First-principles data

Within hybrid DFT (HSE06), HfMn<sub>2</sub>As<sub>2</sub> (I4/mmm) ((110) plane strained biaxially by -1%) is found to have a V/N of 14.4 Å³ per atom.
YCO (C2/m) was studied in DFT (r2SCAN), where its V/N equals 14.2 Å³ per atom.
InAl<sub>2</sub>As<sub>3</sub> (Cm) (Cm ordering) was studied in hybrid DFT (HSE06), where its V/N equals 24.6 Å³ per atom.
Within SevenNet-0 (machine-learned potential), Hf5BSn3 (P63/mcm) is found to have a V/N of 20.1 Å³ per atom.
Within DFT (PBEsol), Ru<sub>9</sub>Pt (P-6m2) is found to have a V/N of 13.5 Å³ per atom.
Within DFT (PBEsol), Ag<sub>5</sub>Al<sub>2</sub> (I4/mmm) (under 2.5 GPa) is found to have a V/N of 15.8 Å³ per atom.
Within PET-OMAD-S (machine-learned potential), ordered Cs<sub>1.5</sub>Rb<sub>0.25</sub>K<sub>0.25</sub>CuP (Cm) is found to have a V/N of 30.3 Å³ per atom.
Within DFT (r2SCAN), Zr<sub>6</sub>AgSn (Pm-3) is found to have a V/N of 21.8 Å³ per atom.